Q: What does r²SCAN+rVV10 give for a single Fe adatom on Mo(110)?
A: The d_TS(ad–Mo), shortest, lowest-barrier hop is 2.42 Å, the z_TS − z_top(clean) for the lowest-barrier hop is 1.93 Å, the q_Bader(TS), lowest-barrier hop is 0.01 e and the magnitude of the adatom's Hirshfeld magnetic moment (spin only) at the easiest hop's transition state is 3.13 Bohr magnetons.